MgHgZn2S4 in I-42m by an optimally tuned hybrid (PBE-based, with a spin-orbit correction) -> min. direct gap minus E_g (optimally tuned hybrid DFT) 0.00 eV
ordered Mg0.5Zn0.5S in P-4m2, #115 by AFQMC on cohesion (against r²SCAN) -> auxiliary-field quantum Monte Carlo correction to the cohesive energy -0.01 eV/atom
Ga4SnSb2Se in I-42m by HSE06 -> computed direct gap E_g^dir 0.67 eV
VFe3Si2 in P-3m1, #164 by r2SCAN -> K_0 239 GPa
AlAsO4 (aluminum arsenate) in I-4, #82 by derived from AFQMC on cohesion (with the RPA's size correction) -> correlation part of the cohesive energy 2.01 eV/atom
Cu5O2(PO4)2 in P-1 by r²SCAN+U -> K_0 79 GPa
Cd2MnTe3 in I-4m2, #119 by r2SCAN -> net spin moment 0.00 μ_B/atom
MnV2O5 in Cmcm by HSE06 -> largest site-resolved magnetic moment 4.03 Bohr magnetons, saturation magnetisation μ_0M_s 0.00 T, ferromagnetic stabilization energy relative to the lowest competing magnetic order -19 meV per magnetic atom
SrMgO2 in Pnma by r2SCAN -> crystal density 4.33 g cm⁻³, energy above the lowest-energy combination of other phases 104 meV per atom, E_coh 5.17 eV/atom
YCoGa3Ge in I4/mmm, #139 by r2SCAN -> crystal density 7.03 g cm⁻³, energy above the lowest-energy combination of other phases 139 meV per atom, E_coh 3.90 eV/atom, DOS(E_F) 0.35 per eV per atom
ordered CdTe0.2Se0.8 in I-4, #82, (130) slab by r²SCAN+rVV10 -> surface energy per unit area 0.56 J/m^2
ScSe5 in P21/c, #14 by HSE06 -> computed direct gap E_g^dir 1.68 eV
ZnAlSbTe in Pmm2, #25, (001) slab by r²SCAN+rVV10 (remark: may be polar) -> surface energy per unit area 0.66 J/m^2
monoclinic copper germanium sulfide in Cc, #9, (001) slab by r²SCAN+rVV10 (remark: may be polar) -> surface energy per unit area 0.56 J/m^2
LiScSn in P4/nmm, #129 by r2SCAN -> net spin moment 0.00 μ_B/atom
Ti10Sn3Sb3 in P-62m, #189 by PBEsol -> net spin moment 0.00 μ_B/atom
ordered ScSe0.75S0.25 in Cmmm, #65 by r2SCAN -> net spin moment 0.00 μ_B/atom
O'3-NaNiO2 in C2/m by r²SCAN+U -> net spin moment 0.00 μ_B/atom
Pd6Te in R-3m, #166 by derived from r²SCAN and from the RPA on formation and cohesion (on r²SCAN's orbitals) -> ΔE_f(RPA) − ΔE_f(DFT) -0.025 eV/atom
CeNd2Os2 in Immm by PBEsol -> shear modulus G 37 GPa, modulus of elasticity in tension 99 GPa
LaNiGe3 in I4mm, #107 by r2SCAN -> K_0 99 GPa
TiTaSi in Fddd by r²SCAN+DMFT at 600 K with a fixed double counting, paramagnetic -> charge gap of the paramagnetic DMFT solution 0.0 eV, mass enhancement m*/m from DFT+DMFT 1.11, DMFT local moment μ_loc (instantaneous) 1.602 Bohr magnetons, long-lived local magnetic moment (DMFT) 0.09 Bohr magnetons
CoTiO3 (cobalt titanate) in R-3, #148, (20-25) slab by r2SCAN -> surface energy per unit area 1.12 J/m^2
Sc2FeRu2Rh3B2 in Pbam, #55, (210) slab by r2SCAN -> surface energy per unit area 2.44 J/m^2